Within RPBE, Mo→Al substitution (Mo in place of Al) at the Σ3 (112)[1-10] symmetric tilt GB in CsCl-structure IrAl (solute coverage of one atom per 0.88 nm²) (remark: not checked against measurements) is found to have a segregation energy from a substitutional site in bulk IrAl (negative if bound) (most stable site) of -0.96 eV.